Calculated properties

We ran RPBE on famatinite-type AsCu3Se4 (+1% biaxial strain in the (001) plane) and found that its calculated electronic band gap is 0.00 eV. Measurements on unstrained AsCu3Se4 (I-42m) find a band gap of 0.88 eV (298 K).
When GeIn2O7Si (#8) (+0.8% biaxial strain in the (001) plane) is calculated with HSE06@PBE, the calculated electronic band gap is 4.19 eV.
When Br6Cs2PbSn (#123) is calculated with PBE0, the calculated electronic band gap is 2.47 eV.
When MgO is calculated with HSE06@PBE, the calculated electronic band gap is 6.52 eV. In experiments on it, the band gap is 7.8 eV (magnesia).